DFT results

When AlEt3 adsorbed on bare hexagonal La2O3(0001) (molecularly adsorbed at 0.83 per nm²) is calculated with r2SCAN+rVV10, the shortest bond from adsorbate Al to surface O is 1.82 Å and the largest change in aluminum-carbon bond length on adsorption is 0.052 Å.